Computed values

GeSi5 (Imm2) was studied in DFT (PBEsol), where its formation energy equals 0.00 eV per atom.
Within PBE+D3(BJ), GaInTe2 (P63mc) is found to have a formation energy of -0.27 eV per atom.
ZrFe2CaO6 (R3) was studied in DFT-LDA (remark: doubtful: it includes the strain energy of another functional's geometry), where its formation energy equals -2.51 eV per atom.
Within LAK, InTlCd4Sr2 (R-3m) (remark: doubtful: it includes the strain energy of another functional's geometry) is found to have a formation energy of -0.17 eV per atom.